Calculated properties

| Formula | Method | Remark | Excess energy of Pt on a substitutional site over the most favorable Pt configuration there [eV] | Energy of substitutional Pt paired with an Cu-site vacancy, relative to the lowest-energy Pt state there [eV] | Excess energy of interstitial or interstitialcy Pt over the most favorable Pt state there [eV] |
|---|---|---|---|---|---|
| GB diffusion of Pt in fcc Cu, Σ9 (221)[11̄0] symmetric tilt boundary | RPBE | the same calculation in r2SCAN missed its lab check | 0.00 | 0.46 | 0.84 |